Computed values

Stillinger-Weber (force field) predicts that Zn4STe3 in P3m1 has a bulk elastic modulus of 75 GPa.

LDA gives Cu1 Li1 S4 Sc2 in I-42m a bulk elastic modulus of 61 GPa.

HSE12 gives K1 Li2 Sb1 in Fm-3m a bulk elastic modulus of 27 GPa.

SevenNet-l3i5 (machine-learned potential) predicts that YScIrNi in F-43m has a bulk elastic modulus of 130 GPa.

MACE-MPA-0 (machine-learned potential) gives Ba1 Cu2 P2 in I4/mmm a bulk elastic modulus of 58 GPa.

PET-OMAD-S (machine-learned potential) gives Al1 Rb1 Si1 in P-6m2 a bulk elastic modulus of 31 GPa.

PET-OMAD-S (machine-learned potential) gives Ge1 Pd1 Ti1 in P6_3/mmc a bulk elastic modulus of 161 GPa.

PET-OMAD-S+D3(BJ) (machine-learned potential) gives In1 N4 Sc2 Y1 in P4mm a bulk elastic modulus of 192 GPa.